RPBE ΔSCF on r²SCAN+rVV10 geometries gives a C atom (in C5H5; bonded to H and 2 C, and to 2 Mo of the surface; one of 4 alike) of the adsorbed product of the step RuCp2 → Ru(C5H5)* + C5H5* on bare (110)-oriented molybdenum surface (surface concentration Γ = 0.89 nm⁻²) (remark: its lab check passed, but had no case like this; the product may have lower forms) a core-level C 1s binding energy (from the Fermi level, calibrated to one measured line) of 284.27 eV.
r²SCAN ΔSCF on r²SCAN+rVV10 geometries predicts that a C atom (in CH3; bonded to 3 H, and to Si of the surface) of reacted GaMe3 (split into C2H6Ga (on O) and CH3 (on Si)) on CH3-terminated amorphous SiO2 (4.1 Si-CH3 nm⁻²) (surface concentration Γ = 0.69 nm⁻²) (remark: its lab check passed, but had no case like this; one small patch, and a learned potential made the glass; other products may be lower) has a core-level C 1s binding energy (from the vacuum level of the adsorbate-free surface, calibrated to one measured line) of 289.28 eV.
r²SCAN ΔSCF on r²SCAN+rVV10 geometries gives a C atom (in C2H7N, which has no bond to the surface; bonded to 3 H and N; one of 2 alike) of reacted Sn(NMe2)4 (split into C6H18N3Sn (on Ru) and C2H7N (with H from the slab, with no bond to the surface)) on Ru(0001) slab with H adatoms in threefold fcc sites at full monolayer coverage (surface concentration Γ = 0.99 nm⁻²) (remark: its lab check passed, but had no case like this; other products may be lower; a charge-transfer final state, so the main line may lie higher) a core-level C 1s binding energy (from the Fermi level, calibrated to one measured line) of 285.37 eV.
r²SCAN ΔSCF on r²SCAN+rVV10 geometries gives a C atom (bonded to H, O and 2 C) of intact adsorbed AlMe2(OiPr) on am-HfO2 with a surface OH concentration of 6.7 per nm² (surface concentration Γ = 0.84 nm⁻²) (remark: its lab check passed, but had no case like this; one small patch, and a learned potential made the glass) a core-level C 1s binding energy (from the vacuum level of the adsorbate-free surface, calibrated to one measured line) of 290.79 eV.
r²SCAN ΔSCF on r²SCAN+rVV10 geometries gives a C atom (bonded to 3 H and N; one of 2 alike) of intact adsorbed SiMe3(NMe2) on Si(100)-(2×1), with one F on each dimer atom (coverage 0.85 per nm²) (remark: its lab check passed, but had no case like this) a core-level C 1s binding energy (from the vacuum level of the adsorbate-free surface, calibrated to one measured line) of 292.08 eV.
HSE06 ΔSCF on r²SCAN+rVV10 geometries gives a C atom (in C2F3O2; bonded to 2 O and C) of reacted CF3COOH (split into C2F3O2 (on Al) and H (on O)) on bare α-Al2O3(0001) (coverage 0.73 per nm²) (remark: its lab check passed, but had no case like this; other products may be lower; less sure, as electrons probably drifted into a level that the hole pulls down) a core-level C 1s binding energy (from the vacuum level of the adsorbate-free surface, calibrated to one measured line) of 294.73 eV.